Computed values

Q: What does HSE06 on r2SCAN geometries give for an In atom (neighbours O at 2.04, 2.08, 2.08 and 2.09 Å; nearest metal In at 3.12 Å; 2.55 Å from the defect) at interstitial H (charge +1; as a hydroxyl; nearest metals Zn at 2.4 Å, In at 2.6 Å, Ga at 2.6 Å, In at 2.8 Å and In at 2.9 Å) in melt-quenched amorphous InGaZnO<sub>4</sub> (quench rate 270 K/ps) (remark: such values missed their lab check, which had only other elements; a learned potential made the glass)?
A: The ¹¹⁵In NMR quadrupolar coupling parameter C_Q is -271 MHz and the electric-field-gradient (EFG) asymmetry η is 0.49.